With ωB97M-V//ωB97X-D3(BJ), we obtain for cleavage of the AlH₂–AsH₃ bond in gas-phase AlH₂(AsH₃) (remark: not checked against measurements) a bond dissociation energy (BDE) at 0 K of 0.37 eV. With ωB97M-V//ωB97X-D3(BJ), we obtain for gaseous Bi(SiH3) (name: (silyl)bismuth) (remark: the singlet is spin-contaminated, so the true gap is probably about twice this) a ΔE(triplet → singlet) excluding zero-point energy of 0.24 eV. Calculations on an In atom (with a share of the trapped electrons; neighbours O at 2.07, 2.21, 2.24 and 2.33 Å; nearest metal In at 2.84 Å; 2.47 Å from the defect) at interstitial H (charge -1; as a hydroxyl; nearest metals In at 2.4 Å, In at 2.5 Å, In at 2.8 Å, In at 2.9 Å and In at 2.9 Å) in amorphous indium gallium zinc oxide with an atomic ratio of In:Ga:Zn = 4:1:1 with LAK ΔSCF on r2SCAN geometries (remark: not checked against measurements; a learned potential made the glass; it may ionize in a larger cell; metals trap two of the electrons, and in HSE06 such forms are almost never as stable as charge +1; includes a lasting rearrangement of the glass; without the cell's charged background, about 0.2 eV higher per unit of positive charge) yield an In 3d BE shift vs. mean In BE of the defect-free film of -0.42 eV. With r2SCAN+rVV10, we obtain for HfO₂ (polar orthorhombic, No. 29) doped with Sc and Ta on 12.5% and 12.5% of the cation sites respectively (fully relaxed Hf₂₄Sc₄Ta₄O₆₄ supercell, one special quasi-random structure) (remark: not checked against measurements) an average high-frequency dielectric constant ε_∞ of 4.86.